| formula | symmetry | case | theory | remark | result |
|---|---|---|---|---|---|
| an isolated pair of neutral Ne and Ba atoms | - | lowest electronic state found, relative to the separate atoms | scalar-relativistic LDA | not checked against measurements | interatomic potential at 2 Å 1.800 eV; interatomic potential at 2.2 Å 0.744 eV; interatomic potential at 2.4 Å 0.304 eV; interatomic potential at 2.6 Å 0.130 eV; interatomic potential at 2.8 Å 0.060 eV; interatomic potential at 3 Å 0.026 eV |
| tantalum | Im-3m | Cl interstitial defect, most favorable site, Cl 6-fold coordinated to Ta, μ_Cl referenced to HCl consumed and H2 formed | r2SCAN | not checked against measurements | solution energy E_sol excluding zero-point energy 2.43 eV; solution energy E_sol including zero-point energy 2.45 eV |
| transition state for gas-phase addition of HI to MoOF4 to form Mo(OH)F4I | - | singlet reaction channel | ωB97X-D3(BJ) | - | d(H–I) of the breaking bond 1.84 Å; Mayer bond order (MBO) of the H–I bond being broken 0.57; incipient Mo–I bond distance 2.92 Å; forming-bond Mo-I Mayer BO 0.76; incipient H–O bond distance 1.28 Å; forming-bond H-O Mayer BO 0.34 |
| H-terminated Si(100)-(2×1), one H per dimer atom | - | etch step (*Ge)(*Si)(*SiH)SiH + HCl(g) → (*Ge)(*SiH)SiHCl + *SiH (HCl breaking the Si-Si back bond; Ge in place of one of the site's Si neighbours), A = 1.18 nm² per surface cell | r2SCAN+rVV10 | other bonds change too | change in zero-point energy from the adsorbed state to the transition state -0.03 eV; ZPE correction to the transition-state energy (vs. separated reactants) 0.00 eV; ZPVE correction to ΔE_rxn (product relative to separated reactants) 0.07 eV |
| (0001) graphite surface | - | one impact of a neutral 48 eV Ar atom, incident along the normal, aimed at a point 0.1 Å from the highest C atom, on a line that passes 0.10 Å from C at the top and 1.36 Å from C at the top, slab at 0 K, depths below the host's highest atom, negative above it | r2SCAN molecular dynamics | one trajectory, not a mean | potential energy gained by the system at time 39.2 fs 30.20 eV; potential energy gained by the system at time 75 fs 28.23 eV; potential energy gained by the system at time 88.9 fs 22.30 eV; potential energy gained by the system at time 102.8 fs 23.13 eV; potential energy gained by the system at time 128.6 fs 19.86 eV; potential energy gained by the system at time 140.9 fs 13.75 eV |
| fluorine-passivated β-Ga2O3(010) with 11.6 fluorine atoms per nm² | - | reaction Ga(tfac)2* + F* → Ga vacancy + GaF(tfac)2(g) (tfac = trifluoroacetylacetonate) at a top Ga atom (originally bonded to 3 F and 2 O), A = 1.37 nm² per surface cell | HSE06-D3(BJ)//r2SCAN+rVV10 | not checked against measurements; a state may be metastable; the surface is metastable, as it has a lower form | energy change on desorption of the etch product 3.85 eV |
| gaseous HfCl3(NHMe) | - | name: trichloro(methylamido)hafnium | r2SCAN-D4//ωB97X-D3(BJ) | not checked against measurements | first vertical ionization energy 9.33 eV; adiabatic ionization potential 8.84 eV; VEA 0.23 eV; AEA 0.62 eV; anion VDE 2.06 eV |
| Zn substituting for Al at the Σ3 (112)[1-10] symmetric tilt grain boundary in CsCl-type NiAl | - | 1.24 solute atoms per nm² | RPBE | not checked against measurements | E_seg at the most stable site vs. the same site type in bulk NiAl (negative if bound) -0.17 eV |